DFT results

[MGGAC] In4Al3P4As3 (space group Cm), Ge substituting for P (site 3 of 4), 1 in 12 (remark: doubtful): net spin moment of the cell = 0.163 μB, largest spin moment on one atom = 0.020 μB
[r2SCAN meta-GGA] tetragonal MnCo5 (space group P4/mmm, No. 123), (101)-oriented surface, 7.1-Å-thick slab: calculated band gap = 0.00 eV
[HSE06 hybrid DFT] rhombohedral Na2LaO6I (space group R-3, No. 148), Gd(La), substituted fraction x = 1/7: calculated widest gap near the Fermi level = 4.406 eV, calculated gap between filled and empty levels = 4.406 eV, net spin moment of the cell = 7 μB, largest spin moment on one atom = 6.838 μB
[r2SCAN meta-GGA] trigonal Hf2TiC3 (space group P-3m1, No. 164), Si(C) (site 3 of 4), substituted fraction x = 1/24: lattice constant a = 3.237 Å, lattice constant c = 15.82 Å, mean distance from the doped site to its 6 nearest neighbours = 2.449 Å, change in volume per atom = 2.043 %
[HSE06 hybrid DFT] monoclinic BaPt2GeBi (space group P2_1/m, No. 11), (100)-oriented surface, 9.5-Å-thick slab: calculated band gap = 0.00 eV
[r2SCAN meta-GGA] tetragonal ScHfZn2 (space group P4/mmm, No. 123): density of states within about 0.4 eV of the Fermi level = 0.679 states/eV per atom
[DFT (PBEsol)] Ti3In, (001) slab, ~10 Å slab cut parallel to the {10-10} planes of the hexagonal parent structure: density of states within about 0.2 eV of the Fermi level = 1.131 states/eV per atom
[MACE-MPA-0 (machine-learned potential)] rhombohedral La8SbAs4S3 (space group R-3m, No. 166): energy of formation = -1.77 eV per atom